First-principles data

With rev-vdW-DF2//r2SCAN+rVV10, we obtain for the reaction MoCp2H2 → C10H11Mo* + H* (by C-H scission; MoCp2H2 = bis(cyclopentadienyl)dihydridomolybdenum) at a full inhibitor layer of acetylacetone (enol) (bound by Hacac → C5H7O2* + ½ H2; 3.3 per nm²) on clean (110) facet of Mo (A = 1.54 nm² per cell) (remark: not checked against measurements; a product has no bond to the surface, and might desorb) a reaction energy from the separated reactants to the adsorbed products of 1.42 eV.

Calculations on the reaction Si-C + HBr → Si-Br + H-C of one molecule with one Si-C bond in hydrogenated amorphous silicon carbonitride (SiCN:H) with 39% H (modelled as Si36N22C28H54) (at one 1.87 Å bond picked for a low product, with the attacked Si bonded to 1 H, 1 N and 2 C, and the leaving C to 4 Si at angles of 104°, 108° and 129° to the bond) with rev-vdW-DF2 on r2SCAN+rVV10 geometries (remark: the same calculation in r2SCAN+rVV10 missed its lab check on reaction energies; the glass is a bond-switching model) yield an overall reaction energy from the free gas molecule and guest-free glass to the product (negative if downhill) of -1.43 eV.

With rev-vdW-DF2, we obtain for the reaction MoOBr2* → MoBr2* + O* on Si-terminated tetragonal MoSi2(112) (remark: this method puts whole depositions too far uphill) a ΔE_rxn (species adsorbed separately) of -0.62 eV.

With rev-vdW-DF2//r2SCAN+rVV10, we obtain for the reaction H* + H* → H2(g) (recombinative desorption) with one atom from each of two neighbouring top atoms that aren't dimerised (SiH-H and SiH-H) on H/Si(001)-(2×1) with ε∥ = −1.5% (A = 2.29 nm² per surface cell) (remark: not checked against measurements) an overall reaction energy, products separated of 0.13 eV, a reaction energy ΔE before by-product desorption, products adsorbed of 0.09 eV and a desorption energy E_des (gaseous product) of 0.04 eV.

With r2SCAN+rVV10//rev-vdW-DF2, we obtain for the reaction Ru(EtCp)(dmpd)* → Ru(EtCp)* + dmpd* on Ru(0001) (dmpd: 2,4-dimethylpentadienyl) (remark: this method puts whole depositions too far uphill; an adsorbed state has a lower form, perhaps behind a barrier) a ΔE_rxn (species adsorbed separately) of -3.05 eV.

Calculations on the reaction SiH2* → SiH* + H* (decomposition of an adsorbed fragment; the group's H moves to a surface Si atom that is bonded to its site) bridging neighbouring atoms of two dimers in one row (Si and Si) on Si(001)-2×1 surface with a single subsurface P atom beneath the reactive site, otherwise clean (A = 2.36 nm² per surface cell) with HSE06-D3(BJ)//r2SCAN+rVV10 (remark: not checked against measurements) yield an energy of reaction of 0.12 eV and an energy of reaction to the product, lowest-energy site found of -0.25 eV.

Calculations on the reaction Rh(CO)2* → Rh(CO)* + CO* on Si-terminated MnP-type RhSi(011) (axes b < a < c) with r2SCAN+rVV10//rev-vdW-DF2 (remark: this method puts whole depositions too far uphill) yield a ΔE_rxn (species adsorbed separately) of 0.66 eV.

Calculations on the reaction CH3O* → CH3* + O* on Rh(211) with r2SCAN+rVV10//rev-vdW-DF2 (remark: not checked against measurements; the slab's lower magnetic state isn't used) yield a ΔE_rxn (species adsorbed separately) of -0.32 eV.

With RPBE//rev-vdW-DF2, we obtain for the reaction SiH4* + Br* → SiH3* + HBr* on Si-terminated C49-TiSi2(021) (axes a < c < b) (remark: not checked against measurements) a ΔE_rxn (species adsorbed separately) of 0.39 eV.

Calculations on the conversion of cyclic CHCHCHCHCHCHCHCH to open-chain CHCHCHCHCHCHCHCH (both adsorbed) on Cu(111) with optB88-vdW//rev-vdW-DF2 (remark: not checked against measurements) yield a ΔE_rxn (species adsorbed separately) of 1.22 eV.

Calculations on the elementary step SiHF2* + * → SiF2* + H* on Ir(211) with RPBE//rev-vdW-DF2 (remark: not checked against measurements) yield a ΔE_rxn (species adsorbed separately) of -1.29 eV.

With r2SCAN+rVV10, we obtain for the reaction O-H* + Hf(NMe2)4 → O-Hf(NMe2)3* + HNMe2 (Hf(NMe2)4 = tetrakis(dimethylamido)hafnium) at a full inhibitor layer of butyltrihydroxysilane (bound by Si(nBu)(OH)3 + H* → SiC4H11O2* + H2O; 2.8 per nm²), less one molecule per cell, on amorphous SiO2 with 4.1×10¹⁴ OH/cm² (A = 1.45 nm² per cell) (remark: not checked against measurements; one patch of a glass that a learned potential made; the slab has a lower form) a reaction energy from the separated reactants to the adsorbed products of -2.73 eV and a reaction energy to the fully separated products, referenced to the separated reactants of -1.94 eV.

Calculations on the reaction [C2H3O2]* + HfCl4 → Cl* + [C2H3O2]HfCl3* at a full inhibitor layer of acetic acid (bound by AcOH → C2H3O2* + ½ H2; 7.2 per nm²) on clean (111) facet of Pt (A = 1.67 nm² per cell) with optB88-vdW//r2SCAN+rVV10 (remark: not checked against measurements; includes a rearrangement of the surface) yield a reaction energy from the separated reactants to the adsorbed products of -1.56 eV.

Calculations on the reaction Si-N + H2 → Si-H + H-N of one molecule with one Si-N bond in amorphous SiOCN with 11% H (modelled as Si40O40N18C10H14) (at one 1.74 Å bond picked for a low transition state, with the attacked Si bonded to 1 O, 1 N and 2 C, and the leaving N to 1 H and 2 Si at angles of 113° and 121° to the bond) with rev-vdW-DF2 on r2SCAN+rVV10 geometries (remark: the same calculation in r2SCAN+rVV10 missed its lab check on reaction energies; the glass is a bond-switching model) yield an overall reaction energy from the free gas molecule and guest-free glass to the product (negative if downhill) of 0.85 eV.

Calculations on the reaction Hf(NEtMe)4 → HfC12H32N4(H)* (in which the surface's O-H bond parts, with what it took from the surface in brackets; Hf(NEtMe)4 = tetrakis(ethylmethylamido)hafnium) at a full inhibitor layer of butylphosphonic acid (bound by BuPO3H2 + OH* → PC4H10O3* + H2O; 3.3 per nm²) on amorphous HfO2 with 6.7×10¹⁴ OH/cm² (A = 1.19 nm² per cell) with r2SCAN+rVV10 (remark: not checked against measurements; one patch of a glass that a learned potential made) yield a reaction energy from the separated reactants to the adsorbed products of -0.06 eV.

Calculations on CH2CHCHC(a) → CHCHCHC(a) + H(a) on the Si-terminated (110) face of Mo3Si with optB88-vdW//rev-vdW-DF2 (remark: not checked against measurements) yield a ΔE_rxn (species adsorbed separately) of 0.29 eV.

Calculations on the reaction GeH2(g) → GeH2* (addition to dangling bonds; the Ge atom bridges the two sites) at two bonded surface atoms (bare Ge and bare Ge) on H-terminated Ge(110) except at the reaction site (A = 1.36 nm² per surface cell) with HSE06-D3(BJ)//r2SCAN+rVV10 with a CCSD(T) cluster correction (remark: not checked against measurements) yield a reaction energy relative to the separated reactants of -2.16 eV.

Calculations on the reaction F* + H* → HF(g) (recombinative desorption) at two neighbouring atoms of a step's edge (C-F and C-H) on otherwise H-passivated 4H-SiC(0001) surface with bilayer-high steps (A = 2.62 nm² per surface cell) with HSE06-D3(BJ)//r2SCAN+rVV10 (remark: not checked against measurements; its electronic state is in doubt; other bonds change too; the surface rearranged as it relaxed) yield a reaction energy ΔE before by-product desorption, products adsorbed of 2.46 eV and a desorption energy E_des (gaseous product) of 0.20 eV.

Calculations on the bond-breaking step that turns adsorbed NH3 into adsorbed NH2 plus hydrogen adatom on Hf/N-terminated HfN(100) with optB88-vdW//rev-vdW-DF2 (remark: not checked against measurements; the program warned about an electronic state) yield a ΔE_rxn (species adsorbed separately) of -0.59 eV.

Calculations on the reaction MoF6 → MoF5* + F* at a full inhibitor layer of pyridine (bound by pyridine → C5H4N* + ½ H2; 4.5 per nm²) on clean TiN(100) surface (A = 1.78 nm² per cell) with optB88-vdW//r2SCAN+rVV10 (remark: not checked against measurements) yield a reaction energy from the separated reactants to the adsorbed products of -2.06 eV.

Calculations on the ligand transfer O* + NbCl5 → O-NbCl4* + Cl*, which hands Cl to a top Zr atom (originally bonded to 6 O) on clean monoclinic ZrO2(-111) surface (surface area of 1.33 nm² per cell) with RPBE//r2SCAN+rVV10 (remark: not checked against measurements; the ligand ends on another atom) yield a reaction energy relative to the separated reactants, at the most favorable site found of -1.18 eV.

With rev-vdW-DF2//r2SCAN+rVV10, we obtain for the reaction [C5H7O2]* + Ru(chd)(CO)3 → [C5H7O2]Ru(chd)(CO)2* + CO (Ru(chd)(CO)3 = tricarbonyl(1,3-cyclohexadiene)ruthenium) at a full inhibitor layer of acetylacetone (enol) (bound by Hacac + NH2* → C5H7O2* + NH3; 3.4 per nm²) on amorphous Si3N4 with 4.3×10¹⁴ cm⁻² NH2 and 4.3×10¹⁴ cm⁻² NH (A = 1.16 nm² per cell) (remark: not checked against measurements; its edge-sharing tetrahedra may be unusually reactive; one patch of a glass that a learned potential made; the slab has a lower form) a reaction energy from the separated reactants to the adsorbed products of 0.66 eV and a reaction energy to the fully separated products, referenced to the separated reactants of 0.82 eV.

Calculations on the etch step *NbBr4 + *Br → NbBr5(g) (the Nb is an adatom, and takes Br from the terrace) on Nb(110) with 3.3×10¹⁴ cm⁻² Br adsorbed on the terrace (surface area of 1.23 nm² per cell) with r2SCAN+rVV10 (remark: not checked against measurements) yield a ΔE_rxn including desorption of the products of 7.95 eV.

Calculations on the reaction Si-O + H2 → Si-H + H-O of one molecule with one Si-O bond in H-free a-SiO_xC_y with 9 at.% C (cell composition Si42C10O64) (for cleavage of one 1.67 Å bond selected for a low transition-state energy, where the attacked Si has 4 O neighbors and the departing O has 2 Si neighbors, with an Si–O–Si angle of 158°) with r2SCAN on r2SCAN+rVV10 geometries (remark: the same calculation in r2SCAN+rVV10 missed its lab check on reaction energies; the glass is a bond-switching model) yield an overall reaction energy from the free gas molecule and guest-free glass to the product (negative if downhill) of 0.07 eV.

Calculations on the reaction Ti(N(CH3)2)2Cl* + AlH(CH3)2Cl* → Ti(N(CH3)2)2(CH3)Cl* + AlH(CH3)Cl* on Al-terminated Al3Ti(110) with RPBE//rev-vdW-DF2 (remark: this method puts whole depositions too far uphill) yield a ΔE_rxn (species adsorbed separately) of 0.18 eV.

With optB88-vdW//rev-vdW-DF2, we obtain for the reaction Rh(CH3CH(CH2)CH3)(CO)2* → Rh(CO)2* + CH3CH(CH2)CH3* on Al/Rh-terminated RhAl(110) (remark: this method puts whole depositions too far uphill) a ΔE_rxn (species adsorbed separately) of -0.19 eV.

With r2SCAN+rVV10//rev-vdW-DF2, we obtain for the reaction Mo(NH)F4* → Mo(NH)F3* + F* on Mo/N-terminated β-Mo2N(001) (remark: this method puts whole depositions too far uphill) a ΔE_rxn (species adsorbed separately) of -0.41 eV.

Calculations on the reaction Ge (second layer) + Si (top layer) → Ge (top layer) + Si (second layer) (direct exchange between the top two layers; the two bonded atoms swap places directly, with no adatom or vacancy to help) on Cl-covered Si(001)-2×1, strained by −1.5% in its plane (2.29 nm² cell) with HSE06-D3(BJ)//r2SCAN+rVV10 (remark: not checked against measurements) yield an energy of reaction of 0.33 eV.

With rev-vdW-DF2//r2SCAN+rVV10, we obtain for the reaction O-H* + HfCpCl3 → O-Hf(C5H5)Cl2* + HCl (HfCpCl3 = trichloro(cyclopentadienyl)hafnium) on amorphous Al2O3 with 7.2 OH per nm² (1.11 nm² cell) (remark: not checked against measurements; one patch of a glass that a learned potential made; other bonds change too; the slab has a lower form) a reaction energy from the separated reactants to the adsorbed products of -1.04 eV, a reaction energy to the fully separated products, referenced to the separated reactants of -0.56 eV and a desorption energy E_des of the gas-phase product of 0.48 eV.

Calculations on the reaction CH2CO* → CH2* + CO* on Si-terminated CoSi2(111) with rev-vdW-DF2 (remark: not checked against measurements) yield a ΔE_rxn (species adsorbed separately) of -0.13 eV.